We ran GGA-PBE on TaOS (Cmmm) and found that its average volume per atom is 15.6 Å³/atom. We ran GGA-PBE on MgSnSi2O7 (C2) (+1.12% shear strain between [001] and [010]) (remark: doubtful) and found that its harmonic mean of the directional hole effective masses is 2.401 m₀. When InGaSb2 (P3m1) is calculated with GGA-PBE, the ΔE_f is -0.12 eV per atom. When NaSbBr₂Cl₂ (Pm) (+2% (100) biaxial strain) is calculated with DFT-LDA, the calculated bandgap is 1.56 eV.